Simulation summary

1. the gas-phase reaction [BH2(NEtMe)]2 → 2 BH2(NEtMe): CCSD(T)//PBE0-D3(BJ) (remark: not checked against measurements) ΔH_298K of dissociation 84.8 kJ mol⁻¹